First-principles data

Al3BP4 (P-43m) by DFT-r2SCAN (remark: doubtful: it includes the strain energy of another functional's geometry) -> enthalpy of mixing ΔH_mix from the F-43m end members BP and AlP 172.8 meV/atom
AlBP2 (P-4m2) by PET-OMat-S (machine-learned potential) (remark: doubtful: the cell and its end members may not have kept one structure) -> enthalpy of mixing ΔH_mix from the F-43m end members BP and AlP 258.7 meV/atom